First-principles data

monoclinic ZrO2, Ni_Zr defect, total magnetization (μB): 2 for q = 0, 1 for q = -1 | HISS (remark: the same atoms are lower as another defect; a lower electronic state was found; such barriers missed their lab check, and real ones can be far lower) | Marcus barrier for electron capture in charge state 0: 1.50 eV
4H-SiC (P63mc), Ge on Si's site next to Mg on Si's site, on the hexagonal site of Si and the quasi-cubic site of Si, net spin 2 μB at charge 0 and 1 μB at charge -1 | DD-r²SCAN (remark: the pair isn't bound at some charges; the carrier changes its orbital on the way; such barriers missed their lab check, and real ones can be far lower) | Marcus barrier for hole capture in charge state -1: 0.18 eV
monoclinic HfO2 (#14), Si_Hf-V_O pair, 3-fold Hf-coordinated O site, mean distance 2.08 Å, total magnetic moment 0 μB for q = +2 and 1 μB for q = +1 | DD-r²SCAN (remark: one charge is never the lowest (negative U); the host also self-traps holes; such barriers missed their lab check, and real ones can be far lower) | Marcus barrier for hole capture in charge state +1: 1.88 eV
ordered Hf0.5Zr0.5O2 (#7), F_O-H_i pair, at an O site coordinated by 1 Hf and 2 Zr (mean distance 2.11 Å), magnetic moment 1 μB in charge state +1 and 0 μB in charge state 0, metastable configuration in charge state 0 | r²SCAN (remark: one charge is never the lowest (negative U); the host also self-traps holes; from an extrapolated curve; such barriers missed their lab check, and real ones can be far lower) | Marcus barrier for hole capture in charge state 0: 2.22 eV
rutile TiO2, Mo_Ti defect, total magnetization (μB): 1 for q = +1, 2 for q = 0 | DD-r²SCAN (remark: depends on the cell's size; such barriers missed their lab check, and real ones can be far lower) | Marcus barrier for electron capture in charge state +1: 0.00 eV
hexagonal La2O3 (P-3m1), Cr on La's site, net spin 3 μB at charge 0 and 4 μB at charge -1 | DD-r²SCAN (remark: one vibration describes it poorly; such barriers missed their lab check, and real ones can be far lower) | Marcus barrier for electron capture in charge state 0: 0.06 eV
rock-salt MgO, Nb_Mg defect, total magnetization (μB): 1 for q = +2, 2 for q = +1 | HSE06 (remark: the carrier changes its orbital on the way; such barriers missed their lab check, and real ones can be far lower) | Marcus barrier for electron capture in charge state +2: 0.52 eV | Marcus barrier for hole capture in charge state +1: 1.09 eV
α-Al2O3 (#167), Hf_Al-H_i pair, net spin moment: 0 μB for charge +2, 1 μB for charge +1, metastable defect configuration for charge +1 | DD-r²SCAN (remark: one charge is never the lowest (negative U); the pair isn't bound at some charges; such barriers missed their lab check, and real ones can be far lower) | Marcus barrier for electron capture in charge state +2: 0.34 eV